Calculated properties

r2SCAN+rVV10 run on hydroxylated HfO2(-111) of the monoclinic phase, with 2.3 terminal and 2.3 bridging OH groups per nm², reaction O-H* + BH3 → O-BH2* + H2 (first ligand exchange), cell area 1.31 nm² (remark: other bonds change too) finished: hydrogen-hydrogen distance at the transition state for the bond the reaction forms = 0.79 Å, TS bond length of the new B-O bond = 1.35 Å, TS bond length of the scissile O-H bond = 1.74 Å, TS bond length of the scissile B-H bond = 1.67 Å, lower limit for the imaginary reaction-coordinate frequency of the activated complex = 247 1/cm
r2SCAN+rVV10 run on H-covered AlN(0001)-2×2 with N adatoms, reaction H(g) + H* → H2(g) (abstraction by a radical) at a surface N adatom, 1.00 nm² cell finished: R(H-H) in the transition-state geometry, new bond = 0.81 Å, d(N–H) at the TS (bond cleaved) = 1.51 Å, lower bound on the size of the imaginary frequency along the reaction coordinate at the TS = 573 1/cm